## orthorhombic BaFeO4Y in Pnma
r2SCAN+U results
elastic constant (C11): 237 GPa
elastic constant (C12): 72.9 GPa
elastic constant (C13): 88.6 GPa
elastic constant (C22): 298 GPa
elastic constant (C23): 79.0 GPa
elastic constant (C33): 249 GPa

## orthorhombic La2RuSn4 in Amm2
r2SCAN results
elastic constant (C44): 26.0 GPa
elastic constant (C55): 25.5 GPa
elastic constant (C66): 39.2 GPa

## BaHf(BO3)2 in R-3
r2SCAN results
elastic constant (C15): -12.7 GPa

## monoclinic Al2Y3Zn4 in C2/m
r2SCAN results
elastic constant (C46): -2.6 GPa

## monoclinic Al2Ga2Mn3 in C2/m
r2SCAN results
elastic constant (C44): 84.3 GPa
elastic constant (C55): 63.4 GPa
elastic constant (C66): 100 GPa
elastic constant (C15): -17.7 GPa
elastic constant (C25): 11.0 GPa
elastic constant (C35): 3.4 GPa

## triclinic F6RhTi in P-1
r2SCAN+U results
elastic constant (C44): 35.6 GPa
elastic constant (C55): 43.2 GPa
elastic constant (C66): 26.5 GPa
elastic constant (C14): 19.1 GPa
elastic constant (C15): -9.1 GPa
elastic constant (C16): 3.5 GPa

## orthorhombic Al2CaCu3 in Cmmm
r2SCAN results
elastic constant (C44): 65.3 GPa
elastic constant (C55): 55.7 GPa
elastic constant (C66): 50.8 GPa

## Sr2MgPt4Si3 in P-4m2
r2SCAN results
elastic constant (C11): 153 GPa
elastic constant (C12): 83.0 GPa
elastic constant (C13): 106 GPa
elastic constant (C33): 154 GPa
elastic constant (C44): 50.9 GPa
elastic constant (C66): 14.1 GPa

## Ba2Fe3HP6O22 in P-1
r2SCAN+U results
elastic constant (C24): 12.3 GPa
elastic constant (C25): -18.9 GPa
elastic constant (C26): -0.1 GPa
elastic constant (C34): -3.6 GPa
elastic constant (C35): -11.5 GPa
elastic constant (C36): -8.2 GPa

## monoclinic AgFO3S in C2/m
r2SCAN+rVV10 results
remark: elastically unstable
elastic constant (C11): 29.7 GPa
elastic constant (C12): 23.4 GPa
elastic constant (C13): 20.9 GPa
elastic constant (C22): 42.0 GPa
elastic constant (C23): 16.9 GPa
elastic constant (C33): 40.1 GPa

## monoclinic AuGaSe2 in Cc
r2SCAN+rVV10 results
elastic constant (C11): 79.9 GPa
elastic constant (C12): 29.7 GPa
elastic constant (C13): 37.4 GPa
elastic constant (C22): 45.7 GPa
elastic constant (C23): 25.1 GPa
elastic constant (C33): 37.9 GPa

## triclinic CoCu3F8 in P1
r2SCAN+U results
elastic constant (C44): 13.0 GPa
elastic constant (C55): 11.2 GPa
elastic constant (C66): 13.7 GPa
elastic constant (C14): 8.7 GPa
elastic constant (C15): 1.3 GPa
elastic constant (C16): -18.0 GPa